Calculated properties

- Si(100)-(2×1), with one H on each dimer atom, reaction Si-H* + Zr(NMe2)4 → Si-Zr(NMe2)3* + HNMe2 (ligand exchange on a hydrogen-ended surface), 1.18 nm² cell: ωB97M-V//r²SCAN+rVV10 (remark: not checked against measurements) activation barrier (from the adsorbed state) 0.74 eV, transition-state energy (relative to the separated reactants) -0.06 eV, reverse barrier (from the adsorbed products) 0.79 eV, overall barrier (largest rise from any state to a later one, desorption included) 0.74 eV
- amorphous SiO2 with 4.1 OH per nm², reaction C3H9Si* + NH3 → C3H11NSi + H* at a full inhibitor layer of (dimethylamino)trimethylsilane (bound by SiMe3(NMe2) + H* → SiC3H9* + C2H7N; 2.8 per nm²), 1.45 nm² cell: r²SCAN+rVV10 (remark: this method missed its lab check on layers' densities and losses; one patch of a glass that a learned potential made; the slab has a lower form) activation barrier (from the adsorbed state) 1.24 eV, transition-state energy (relative to the separated reactants) 0.87 eV, reaction energy (from the separated reactants to the adsorbed products) 0.21 eV, reaction energy (from the separated reactants to the separated products) 1.03 eV, desorption energy of the gaseous product 0.82 eV